Computed values

According to harmonic transition-state theory on r2SCAN+rVV10//rev-vdW-DF2, CHCHCCHCH* → CHCHC* + C2H2* on Al-terminated θ-CuAl2(001) (remark: the same calculation in rev-vdW-DF2 missed its lab check on barriers; a much lower path may exist) has a base-10 logarithm of the forward reaction rate constant in s⁻¹ at 200 °C of -1.6, a base-10 logarithm of the forward reaction rate constant in s⁻¹ at 300 °C of 0.9, a base-10 logarithm of the forward reaction rate constant in s⁻¹ at 400 °C of 2.7 and a log₁₀(k_−1/s⁻¹), reverse step, per site with θ = 1 for each reacting adsorbate, T = 300 °C of 6.7.

According to optB88-vdW//rev-vdW-DF2, the reaction CH2C(CH2)CH2O* → tmm* + O* on Ru(10-11) (tmm: trimethylenemethane) (remark: not checked against measurements) has a ΔrE for separately adsorbed species of -1.10 eV.

At the DFT-r2SCAN level, a Zn atom (bonded to 4 O; to 3 O without the defect; 2.43 Å from the defect) at interstitial H (charge +1; as a hydroxyl; nearest metals Zn at 2.4 Å, Zn at 2.4 Å, In at 2.7 Å, In at 3.4 Å and Ga at 3.5 Å) in amorphous indium gallium zinc oxide with an atomic ratio of In:Ga:Zn = 2:2:1 (remark: not checked against measurements; a learned potential made the glass; without the cell's charged background, about 0.2 eV higher per unit of positive charge; with the core hole its sign may differ) shows an initial-state Zn 1s binding energy relative to the average for zinc in the defect-free film of 0.23 eV and a Zn 1s BE shift (initial state only, same atom, defective minus pristine) of 0.13 eV.

At the PBEsol ΔSCF on r2SCAN+rVV10 geometries level, a C atom (bonded to H and 2 C) of gaseous hexafluoroacetylacetone (enol) (Hhfac) (free molecule) shows an EB(C 1s) (E_vac = 0, calibrated to one experimental line) of 291.81 eV and a C 1s binding energy shift relative to C bonded to 4 H in gas-phase CH4 of 0.97 eV.

According to rev-vdW-DF2, Co(CH3C(O)CHC(CH2)O) adsorbed on Al/Co-terminated CoAl(110) has a C-H bond length of the adsorbed species of 1.17 angstrom, a d_max(C-C) within the adsorbate of 1.50 angstrom, a maximum C-O bond length within the adsorbate of 1.32 angstrom and a Co-O bond length of the adsorbed species of 1.83 angstrom.

At the DFT-PBEsol level, S_i at the pure edge dislocation, b = (1/2)⟨110⟩, in iridium [Fm-3m, No. 225] (slip vector 1/2⟨110⟩ on (111), line sense along ⟨112⟩, one defect per 9.4 Å of dislocation length) shows a distance between S and its closest neighboring atom in the bulk of 2.16 angstrom and a q_Löwdin(S), bulk of 0.47 e.

According to DFT-r2SCAN, an O vacancy near the interface of amorphous SiO2 on amorphous InGaZnO4 (2.2 Å into the amorphous InGaZnO4 from interface 2) (remark: one site in one model; a metastable level in HSE06; the glass itself may hold the carrier; the same calculation in HSE06 missed its lab check) has an E(+1/0) − EV, with EV of amorphous InGaZnO4 of 1.17 eV.

At the transition-state theory on rev-vdW-DF2//r2SCAN+rVV10 level, (dimethylamino)trimethylsilane adsorbed on (2×1)-O/W(110) with 1/2 ML of O at 3-fold sites (cell footprint 1.13 nm², gas pressure set to 10 Pa) (remark: not checked against measurements) shows a log10 of the equilibrium fractional coverage by the intact molecule at 250 °C, ignoring reactions of -7.7.

At the rev-vdW-DF2 level, the solid phase of Cr(CO)6 (molecular crystal, space group Pnma, Z = 4) (remark: this method missed its lab check on differences between like compounds; melting and decomposition are ignored; this method overstates metal-organics' vapor pressures, on average over tenfold; this functional's sublimation energies depend on the pseudopotentials) shows a log10 vapour pressure (Pa) at -50 °C of -0.6, a log10 vapour pressure (Pa) at 0 °C of 2.3, a log10 vapour pressure (Pa) at 25 °C of 3.3, a log10 vapour pressure (Pa) at 50 °C of 4.2 and a T_sub(P_vap = 1 Torr) of 270 K.

At the r2SCAN with HSE06 band edges level, a ruthenium-on-zirconium substitution in tetragonal zirconia (remark: less sure for a partly filled d or f shell; the host's gap may be too narrow) shows a transition level ε(0/-) measured from the VBM of 3.24 eV, a transition level ε(0/-) measured down from the CBM of 2.46 eV, a transition level ε(-/4-) measured from the VBM of 4.21 eV and a transition level ε(-/4-) measured down from the CBM of 1.50 eV.

According to r2SCAN+rVV10, the reaction O-H* + Hf(MeCp)2Me(OMe) → O-Hf(MeCp)2(OMe)* + CH4 (Hf(MeCp)2Me(OMe) = methoxo(methyl)bis(methylcyclopentadienyl)hafnium) at a full inhibitor layer of butanethiol (bound by BuSH + OH* → C4H9S* + H2O; 3.3 per nm²) on OH-terminated amorphous HfO2 (6.7 OH nm⁻²) (slab cell with a surface area of 1.19 nm²) (remark: not checked against measurements; a surface atom is drawn up, over an unknown barrier; one patch of a glass that a learned potential made) has a ΔE_rxn (separated reactants → adsorbed products) of -0.58 eV.

At the DFT-r2SCAN level, HfO2:Y,Nb (6.25 and 6.25 cat%, respectively) in the monoclinic P21/c phase (on a (001) polar-phase template at 0% epitaxial strain, in its own energetically favored orientation, one Hf28Y2Nb2O64 quasirandom configuration) (remark: not checked against measurements) shows a smallest pseudocubic lattice constant of 5.043 angstrom, an intermediate pseudocubic lattice parameter of 5.257 angstrom and a longest pseudocubic lattice constant of 5.285 angstrom.

According to rev-vdW-DF2, CH2N adsorbed on Si-terminated C54-TiSi2(111) has a d(C_ads–Ti_surf), shortest of 2.35 angstrom, a d(N_ads–Si_surf), shortest of 1.81 angstrom, a d(N_ads–Ti_surf), shortest of 2.17 angstrom, a C-H bond length of the adsorbed species of 1.09 angstrom and a C-N bond length of the adsorbed species of 1.39 angstrom.

At the PBEsol ΔSCF on r2SCAN geometries level, Al on Si's site next to interstitial H in Si2N2O [Cmc21] (charge 0, atom: Al with 1 O at 1.70 Å and 3 N at 1.80 to 1.96 Å, part of the defect) (remark: such values missed their lab check, which had only other elements) shows an Al 2p core-level binding energy shift relative to substitutional Al on the Si site in charge state -1 of 1.19 eV.

According to PBE0-D3(BJ)/SMD//B3LYP-D4 with no outer waters and a literature proton hydration energy, the aqueous half-reaction [CoCl(H2O)5]²⁺ + e⁻ ⇌ [CoCl(H2O)5]⁺ (remark: the same calculation in ωB97M-V/SMD missed its lab check; the method's mean absolute error on like measurements is 0.38 V) has a standard reduction potential vs. SHE of 2.47 V.

According to PBE0-D3(BJ), gaseous Ge(NEt2)4 has a total dipole moment of 0.34 D, a HOMO level of -5.85 eV, a calculated H-L gap of 5.64 eV, a ZPVE of 1464.8 kJ/mol, a standard-state entropy at 298 K of 774 J/(mol K) and a harmonic frequency of the strongest IR band of 3121 1/cm.